Computed values

Calculations on a nearest-neighbor S_O–V_O pair in monoclinic hafnia (on O bonded to 3 Hf at 2.08 Å on average and O bonded to 3 Hf at 2.08 Å on average, magnetization 0 μB per cell at charge 0 and 1 μB per cell at charge -1, not the lowest-energy form at charge 0) with r2SCAN (remark: one charge is never the lowest (negative U); from an extrapolated curve; such barriers missed their lab check, and real ones can be far lower) yield an E_b,n (classical, CC diagram, q = 0 before capture) of 0.14 eV and a Marcus barrier for electron capture in charge state 0 of 0.15 eV.